DFT results

We ran r²SCAN+rVV10 on NH on a distorted clean cubic TaN(100) surface (associative (non-dissociative) adsorption at 0.65 nm⁻²) (remark: the thin slab distorts; the surface is metastable, as it has a lower form) and found that its min. d(N–Ta), adsorbate N to surface Ta is 1.76 angstrom and its largest N-H bond length change, adsorbed minus free molecule is -0.033 angstrom.